Calculated properties

- Ni2CrOsO6 (R-3): r²SCAN+U theoretical density 7.37 g/cc, energy relative to competing phases 77 meV/atom
- 2H-tin(IV) sulfide: r²SCAN+rVV10 ΔH_f -0.52 eV per atom; vs expt.: formation enthalpy = -167 kJ/mol (298 K)
- RbAgSnBi2 (C2/m): r2SCAN mean atomic volume 35.5 Å³/atom
- Fe9Al13Ge2 (C2/m): r2SCAN magnetization M 0.00 Bohr magnetons per atom
- GaSi2 (P-1): r2SCAN calculated band gap 0.00 eV
- tellurium dioxide (TeO2) (P2_1/m), (001) facet: r²SCAN+D4 specific surface energy 0.19 J/m²
- barium monoxide (BaO) (Amm2): r2SCAN mean atomic volume 29.9 Å³/atom
- MgMnNi4 (F-43m): r2SCAN B_0 151 GPa
- PbOs2O6 (P4/mmm): HSE06 ΔH_f -0.90 eV per atom
- Rh3V2O10 (P42/mnm): r2SCAN theoretical density 6.25 g/cc, energy relative to competing phases 36 meV/atom, cohesive energy 5.25 eV per atom, density of states at the Fermi level 0.37 per eV per atom
- SrCdAlF7 (P4mm): r2SCAN magnetization M 0.00 Bohr magnetons per atom
- NaSrTiRuO6 (I-4): r2SCAN calculated minimum direct band gap 0.41 eV
- Sn3NbTe5 (Cm): r²SCAN+rVV10 ΔH_f -0.33 eV per atom
- SbAsTe3 (C2/m): r²SCAN+rVV10 shear modulus of elasticity 19 GPa, E 46 GPa
- Ca4SnBi4 (R3m): r2SCAN theoretical density 6.13 g/cc, cohesive energy 3.07 eV per atom, density of states at the Fermi level 0.171 per eV per atom
- MnFe8 (001) (I4/mmm): r2SCAN specific surface energy 2.31 J/m²
- Ni3Ti5Cl24 (P-31m): r²SCAN+U+rVV10 (remark: the magnetic order is undecided) maximum local magnetic moment 1.64 Bohr magnetons, saturation magnetization 0.03 T
- Fe4Al9 (P4/mmm): r2SCAN theoretical density 3.95 g/cc, energy relative to competing phases 123 meV/atom, cohesive energy 4.04 eV per atom, density of states at the Fermi level 0.37 per eV per atom
- Ni3VO5 (P6_3/mmc): r²SCAN+U mean atomic volume 9.7 Å³/atom
- MnFe6In3GaTiO18 (0001) (P312): r²SCAN+U (remark: may be polar) specific surface energy 0.92 J/m²
- Ag2HgIn (Pmmn): r²SCAN+rVV10 theoretical density 11.42 g/cc, cohesive energy 2.45 eV per atom, density of states at the Fermi level 0.25 per eV per atom
- PbHf3O8 (P-42m): r2SCAN mean atomic volume 11.5 Å³/atom
- Be3Sb2P4 (R-3m): r²SCAN+rVV10 ΔH_f 0.08 eV per atom
- InMoO4(O2) (C2/c): r²SCAN+rVV10 theoretical density 3.82 g/cc, energy relative to competing phases 192 meV/atom, cohesive energy 4.68 eV per atom